First-principles data

With PBEsol + Boltzmann transport with a constant mean free path, we obtain for Rh$_{5}$Ga$_{2}$As [Pbam] (r2SCAN structure, axes c < a < b) (remark: not checked against measurements) an orbital magnetoresistance with the field perpendicular to the current (three-axis average, field × mean free path = 100 T nm) of 2.4 %, an orbital magnetoresistance with the field perpendicular to the current (three-axis average, field × mean free path = 1000 T nm) of 55 %, an orbital Δρ$_{∥}$/ρ$_{0}$ averaged over three axes at Bℓ = 100 T·nm of 1.2 % and an orbital Δρ$_{∥}$/ρ$_{0}$ averaged over three axes at Bℓ = 1000 T·nm of 23 %.
With PBEsol, we obtain for Ru substituting for Al (RuAl) in Ni$_{2}$Al$_{3}$ [P$\bar{3}$m1] (the 1a Al site) (remark: it's magnetic in only some functionals) a Ru defect site moment along the supercell's total magnetic moment of 0.00 μ_B.
Calculations on the initial uptake of (cyclopentadienyl)tris(dimethylamido)hafnium after the inhibitor 2,2,6,6-tetramethyl-3,5-heptanedione (enol) (100 Pa; a full layer wherever it stays) on bare Cu(111) surface relative to amorphous HfO$_{2}$ with 6.7 OH nm⁻² (precursor at 10 Pa) with transition-state theory on r²SCAN+rVV10 (no better than guessing on published processes) (remark: this method missed its lab check on sticking probabilities; first steps on ideal surfaces, not a film's selectivity; one patch of a glass that a learned potential made; this approach missed its lab check on selectivity; uptake on Cu(111) is rough) yield a log10[uptake rate on Cu(111) / uptake rate on HfO$_{2}$] at 150 °C of 47.2.
With r²SCAN-D4//ωB97X-D3(BJ), we obtain for the gas-phase dissociative ionization e⁻ + GaMe3(SMe2) → GaMe2(SMe2)⁺ + CH3 + 2 e⁻ (remark: not checked against measurements) a reaction threshold energy from thermochemistry at 0 K of 7.98 eV.
With r²SCAN+rVV10, we obtain for the reaction SiH3CH3(g) → SiH2CH3* + H* (dissociative adsorption) at the two atoms of one dimer (bare Si and bare Si) on clean Si0.5Ge0.5(001)-2×1, strained to the lattice of Si (−2.0%) (2.36 nm² cell) (remark: this method missed its lab check on barriers; one random arrangement of the alloy) a transition-state energy relative to the adsorbed state of 0.30 eV, a transition-state energy relative to the separated reactants of -0.22 eV, an activation energy of the reverse reaction of 2.08 eV and an overall barrier height, largest energy difference between any state and a later, higher one of 0.30 eV.
Calculations on an O atom (bonded to 1 In and 3 Zn; 3.48 Å from the defect) at interstitial H (charge -1; as a hydroxyl; nearest metals Zn at 2.5 Å, Zn at 2.5 Å, In at 2.5 Å, Zn at 2.6 Å and Zn at 2.8 Å) in amorphous indium-zinc oxide (1:2 In:Zn) with LAK on r²SCAN geometries (remark: such values missed their lab check; a learned potential made the glass; metals trap two of the electrons, and in HSE06 such forms are almost never as stable as charge +1) yield a nuclear quadrupole coupling constant C_Q of ¹⁷O of 2.15 MHz.
With r²SCAN+rVV10, we obtain for a single Cu adatom on 4H-SiC(0001), with one H on each top Si atom (remark: this method missed its lab check on barriers) an activation energy for adatom hopping along the easiest direction of 0.052 eV.
Calculations on the initial uptake of tricarbonyl(trimethylenemethane)ruthenium after the inhibitor (dimethylamino)trimethylsilane (100 Pa; a layer with a one-molecule gap in each cell wherever it stays) on bare Ru(0001) versus α-cristobalite SiO2(101) with 4.9 Si-H per nm² (precursor at 10 Pa) with transition-state theory on optB88-vdW//r²SCAN+rVV10 (no better than guessing on published processes) (remark: r2SCAN+rVV10 missed its lab check on sticking probabilities; first steps on ideal surfaces, not a film's selectivity; this approach missed its lab check on selectivity; uptake on H-terminated cristobalite may be too high; uptake on Ru(0001) may be too high) yield a log10 of the uptake rate on Ru(0001) over that on H-terminated cristobalite (150 °C) of 18.9, a log10 of the uptake rate on Ru(0001) over that on H-terminated cristobalite (250 °C) of 15.9 and a log10 of the uptake rate on Ru(0001) over that on H-terminated cristobalite (350 °C) of 13.8.